First-principles data

AlGa3InAs5 in Cm, neutral Ga vacancy (V_{Ga}) (site 3 of 3), supercell of 30 atoms by r²SCAN (remark: doubtful: the moment doesn't fit the electron count, so bands are partly filled on this k-mesh) → calculated electronic gap between occupied and empty levels 0.000 eV